{"compound": "monoclinic Zr2Ta2C3", "space_group": "C2/m", "method": "the bands' velocities (r²SCAN, with PBEsol's spin-orbit correction)", "plasma energy in r2SCAN, with any correction for spin-orbit coupling [eV]": 3.90}
{"compound": "tetragonal SrAuIn3", "space_group": "I4mm", "method": "the bands' velocities (r²SCAN, with PBEsol's spin-orbit correction)", "plasma energy in r2SCAN, with any correction for spin-orbit coupling [eV]": 5.45}
{"compound": "Pd2PtAg", "space_group": "Cmmm", "method": "the bands' velocities (r²SCAN, with PBEsol's spin-orbit correction)", "plasma energy in r2SCAN, with any correction for spin-orbit coupling [eV]": 5.60}
{"compound": "tetragonal ScPb", "space_group": "I41/amd", "method": "the bands' velocities (r²SCAN, with PBEsol's spin-orbit correction)", "plasma energy in r2SCAN, with any correction for spin-orbit coupling [eV]": 2.55}
{"compound": "cubic ThRu3C", "space_group": "Pm-3m", "method": "the bands' velocities (r²SCAN, with PBEsol's spin-orbit correction)", "plasma energy in r2SCAN, with any correction for spin-orbit coupling [eV]": 4.58}
{"compound": "monoclinic Li8CdTl3", "space_group": "Cm", "method": "the bands' velocities (r²SCAN, with PBEsol's spin-orbit correction)", "plasma energy in r2SCAN, with any correction for spin-orbit coupling [eV]": 4.68}
{"compound": "tetragonal Ta4MoC4", "space_group": "I4/m", "method": "the bands' velocities (r²SCAN, with PBEsol's spin-orbit correction)", "plasma energy in r2SCAN, with any correction for spin-orbit coupling [eV]": 3.80}
{"compound": "orthorhombic Y6Mg5Sn", "space_group": "Cmmm", "method": "the bands' velocities (r²SCAN, with PBEsol's spin-orbit correction)", "plasma energy in r2SCAN, with any correction for spin-orbit coupling [eV]": 2.70}
{"compound": "orthorhombic Sr2PdPt2", "space_group": "Immm", "method": "the bands' velocities (r²SCAN, with PBEsol's spin-orbit correction)", "plasma energy in r2SCAN, with any correction for spin-orbit coupling [eV]": 3.04}
{"compound": "Ta8Ir", "space_group": "I4/mmm", "method": "the bands' velocities (r²SCAN, with PBEsol's spin-orbit correction)", "plasma energy in r2SCAN, with any correction for spin-orbit coupling [eV]": 5.03}
{"compound": "Ta6O", "space_group": "C2/m", "method": "the bands' velocities (r²SCAN, with PBEsol's spin-orbit correction)", "plasma energy in r2SCAN, with any correction for spin-orbit coupling [eV]": 3.94}
{"compound": "rhombohedral ScGa2Te4", "space_group": "R-3m", "method": "the bands' velocities (r²SCAN, with PBEsol's spin-orbit correction)", "plasma energy in r2SCAN, with any correction for spin-orbit coupling [eV]": 2.50}
{"compound": "rhombohedral Zr5Sn2C3", "space_group": "R-3m", "method": "the bands' velocities (r²SCAN, with PBEsol's spin-orbit correction)", "plasma energy in r2SCAN, with any correction for spin-orbit coupling [eV]": 4.37}
{"compound": "hexagonal AlHf3N2", "space_group": "P63/mmc", "method": "the bands' velocities (r²SCAN, with PBEsol's spin-orbit correction)", "plasma energy in r2SCAN, with any correction for spin-orbit coupling [eV]": 2.76}
{"compound": "orthorhombic CaTh4As5", "space_group": "Immm", "method": "the bands' velocities (r²SCAN, with PBEsol's spin-orbit correction)", "plasma energy in r2SCAN, with any correction for spin-orbit coupling [eV]": 3.73}
{"compound": "rhombohedral Ta2Nb2C3", "space_group": "R-3m", "system": "spin-orbit: if heavy", "method": "the bands' velocities (r²SCAN, with PBEsol's spin-orbit correction)", "plasma energy in r2SCAN, with any correction for spin-orbit coupling [eV]": 3.59}